DFT results

formula	space group	theory	reflectance (450 nm) [%]	reflectance (550 nm) [%]	reflectance (633 nm) [%]	reflectance (650 nm) [%]
monoclinic As8NiRu3	#10	r2SCAN meta-GGA	47	46	45	44
monoclinic PtRhSe4	#10	r²SCAN+rVV10	54	49	48	48
hexagonal Ga3RhRu2Zr3	#189	r2SCAN meta-GGA	55	50	47	46
In2Sn	R-3m	r2SCAN meta-GGA	87	86	84	83
Ba2Zn4Ga	P21/m	r2SCAN meta-GGA	52	54	56	56
orthorhombic Ir5La2P3	#72	r2SCAN meta-GGA	40	48	51	52
orthorhombic CuIn3Sr4	#25	r2SCAN meta-GGA	45	44	52	54
Mg2Zr3PdPt2Al	Amm2	r2SCAN meta-GGA	51	59	62	62
orthorhombic FLa4P3	#65	r²SCAN+rVV10	27	26	21	19
tetragonal CaF2SbSr	#107	r2SCAN meta-GGA	7	62	66	66
monoclinic Al3Ca2MgPt2	#8	r2SCAN meta-GGA	46	48	61	63
orthorhombic AgGa2Y6	#71	r2SCAN meta-GGA	48	52	51	51
Sc2Pd9Sn	P4/mmm	r2SCAN meta-GGA	66	58	54	54
monoclinic BiLa4N2Sb2	#12	r²SCAN+rVV10	36	39	39	39
EuAuGe	Imm2	r2SCAN meta-GGA	48	48	45	44
orthorhombic Ge5Sc3	#43	r2SCAN meta-GGA	54	55	55	55
tetragonal Ca2Ge3Ir4Ta	#115	r2SCAN meta-GGA	45	45	54	55
Cu2CoGa	F-43m	r2SCAN meta-GGA	59	60	69	70
Mg3Zn8Sn	P3m1	r2SCAN meta-GGA	84	83	83	83
tetragonal Bi4Pt3RhSr2	#115	r²SCAN+rVV10	38	46	49	50
orthorhombic Au3CaPt	#63	r2SCAN meta-GGA	51	53	54	55
Zr3NiN	Cmcm	r2SCAN meta-GGA	43	50	60	58
Ti4TaRh3	P4/mmm	r2SCAN meta-GGA	48	48	50	51
rhombohedral Al3FeSc2	#166	r2SCAN meta-GGA	48	50	51	52
orthorhombic RhZn6	#65	r2SCAN meta-GGA	52	49	51	52
cubic mercury selenide	#223	r²SCAN+rVV10	25	21	27	27
hexagonal Mn3Pt	#194	r2SCAN meta-GGA	55	53	54	54
monoclinic BIrRh	#11	r2SCAN meta-GGA	52	61	63	64
cubic Cu4PdTi	#216	r2SCAN meta-GGA	53	58	51	51
monoclinic AsP2Sc6Te3	#12	r2SCAN meta-GGA	33	33	34	35
rhombohedral GeLa2Pd6	#166	r2SCAN meta-GGA	48	51	49	49
tetragonal Al2Pd9Ta	#123	r2SCAN meta-GGA	62	66	62	62